First-principles data

YInTe$_{2}$ (0001) surface (R$\bar{3}$m, rhombohedral) | r2SCAN+rVV10 | surface energy: 0.27 J/m2
Fe2Be (I4/mcm) | r²SCAN | net moment: 1.63 μB/atom
Al$_{2}$GeS (I$\bar{4}$2d, tetragonal) | AFQMC on the volume (with the RPA's size correction) | bulk modulus by AFQMC: 69.5 GPa | volume by AFQMC: 21.86 Å³ per atom | correction by AFQMC to the volume: -0.1 %
Zr$_{3}$Mn$_{4}$Si$_{4}$ (Immm, orthorhombic) | PBEsol+DMFT at 600 K with a fixed double counting, paramagnetic | paramagnet's gap by DMFT: 0.0 eV | mass enhancement by DMFT: 3.96 | electronic heat capacity coefficient γ by DMFT, per formula unit: 171.2 mJ/(mol K²) | largest instantaneous local moment along one axis by DMFT: 2.63 μB | paramagnet's largest lasting local moment along one axis by DMFT: 1.90 μB
B2 YAl | r²SCAN | shear modulus: 38.2 GPa | Young's modulus: 96 GPa
Ca$_{2}$AuZn$_{3}$ (Cm, monoclinic) | r²SCAN | density: 6.28 g/cm³ | energy above competing phases: 9 meV/atom | cohesive energy: 2.48 eV/atom | states at Fermi level: 0.55 per eV per atom
CaPO$_{3}$F·2H$_{2}$O (P$\bar{1}$, triclinic) | HSE06+D3 | computed least direct gap: 7.26 eV | density: 2.42 g/cm³ | energy above competing phases: 33 meV/atom
FeCo$_{4}$ (I4/m, tetragonal) | the RPA on formation and cohesion (on r2SCAN's orbitals) | cohesive energy by the RPA: 4.21 eV per atom
Mg$_{3}$RuO$_{6}$ (R$\bar{3}$, rhombohedral) | r²SCAN | largest atomic moment: 1.25 μB | magnetisation: 0.22 T | size of the spin polarisation at Fermi level: 100 % | lead of parallel spins over the best other order: 43 meV per magnetic atom
Ir3Si (I4/mcm), (112) surface | r²SCAN | work function: 5.10 eV
AgAsSe (010) surface (Pnma, orthorhombic) | r²SCAN | surface energy: 0.33 J/m2
CoThI (P$\bar{3}$m1, trigonal) | r2SCAN+rVV10 | volume: 27.4 Å³/atom